Formula, Case, Method, Maximum bond angle θ(F-Nb-Si) [degrees]
gaseous Nb(SiH3)F4⁻, "doublet, anion of: tetrafluoro(silyl)niobium", ωB97X-D3(BJ), 110